Computed values

We ran rev-vdW-DF2//r2SCAN+rVV10 on the reaction O-H* + Hf(NMe2)4 → O-Hf(NMe2)3* + HNMe2 (Hf(NMe2)4 = tetrakis(dimethylamido)hafnium) at a full inhibitor layer of butylphosphonic acid (bound by BuPO3H2 + OH* → PC4H10O3* + H2O; 0.7 per nm²) on model SiOCH: methylated a-SiO$_2$, 2.8 Si-CH$_3$ nm⁻², 1.4 OH nm⁻² (1.45 nm² cell) (remark: not checked against measurements; one patch of a glass that a learned potential made; the slab may have a lower form; the top may be a constrained point on the way into the layer) and found that its E$_{TS}$ relative to the separated reactants is -0.29 eV.

When the reaction Ru(tmm)(CO)3 → C7H5O3Ru* + H* (by C-H scission; Ru(tmm)(CO)3 = tricarbonyl(trimethylenemethane)ruthenium) at a full inhibitor layer of methanesulfonic acid (bound by MeSO3H → CH3SO3* + ½ H2; 5.7 per nm²) on clean (0001) facet of Ru (1.57 nm² cell) is calculated with r2SCAN+rVV10 (remark: not checked against measurements; a higher saddle may lie on the way; an inhibitor lifts off the surface, over an unknown barrier; includes a rearrangement of the surface; the inhibitors move aside, over an unknown barrier), the E$_{TS}$ relative to the separated reactants is 2.49 eV, the E$_a$ from the adsorbed state is 2.90 eV and the shift of the transition-state energy by the inhibitor, inhibited less uninhibited surface, each at its best site is 6.12 eV.

We ran rev-vdW-DF2//r2SCAN+rVV10 on the reaction [C6H6N]* + HfCp2Me2 → Me* + [C6H6N]Hf(C5H5)2Me (HfCp2Me2 = bis(cyclopentadienyl)dimethylhafnium) at a full inhibitor layer of aniline (bound by aniline + OH* → C6H6N* + H2O; 4.2 per nm²) on amorphous HfO$_2$ with 6.7 OH per 100 Å² of surface (1.19 nm² cell) (remark: not checked against measurements; one patch of a glass that a learned potential made) and found that its E$_{TS}$ relative to the separated reactants is 1.93 eV, its E$_a$ from the adsorbed state is 2.51 eV, its final-state energy with products adsorbed, relative to reactants at infinite separation is -0.45 eV and its energy of the separated products relative to the separated reactants is 0.41 eV.

We ran rev-vdW-DF2//r2SCAN+rVV10 on the reaction [C2F3O2]* + HfCp(NMe2)3 → NMe2* + [C2F3O2]Hf(C5H5)(NMe2)2 (HfCp(NMe2)3 = (cyclopentadienyl)tris(dimethylamido)hafnium) at a full inhibitor layer of CF3COOH (bound by CF3COOH + NH2* → C2O2F3* + NH3; 3.4 per nm²) on amorphous Si3N4 with 4.3 NH2 and 4.3 NH per nm² (1.16 nm² cell) (remark: not checked against measurements; a higher saddle may lie on the way; its edge-sharing tetrahedra may be unusually reactive; one patch of a glass that a learned potential made; the slab has a lower form) and found that its E$_{TS}$ relative to the separated reactants is 2.46 eV and its E$_a$ from the adsorbed state is 3.04 eV.

We ran HSE06-D3(BJ)//r2SCAN+rVV10 on the reaction C6H5S* + H2 → PhSH + H* at a full inhibitor layer of benzenethiol (bound by PhSH + OH* → C6H5S* + H2O; 2.7 per nm²) on amorphous Al$_2$O$_3$ with 7.2 OH per 100 Å² of surface (1.11 nm² cell) (remark: r2SCAN+rVV10 missed its lab check on layers' densities and losses; a higher saddle may lie on the way; one patch of a glass that a learned potential made; the reference surface relaxed to a lower form; the slab has a lower form) and found that its E$_{TS}$ relative to the separated reactants is 1.21 eV.

When the reaction HfCl4 → HfCl3* + Cl* at a full inhibitor layer of methanethiol (bound by MeSH → CH3S* + ½ H2; 8.1 per nm²), less one molecule per cell, on clean (110) facet of W (1.48 nm² cell) is calculated with optB88-vdW//r2SCAN+rVV10 (remark: not checked against measurements; a higher saddle may lie on the way; a lower path may exist; an unconfirmed saddle; other bonds change too; the inhibitors move aside, over an unknown barrier; the reference layer relaxed to a lower form), the E$_{TS}$ relative to the separated reactants is -0.58 eV and the shift of the transition-state energy by the inhibitor, inhibited less uninhibited surface, each at its best site is 1.87 eV.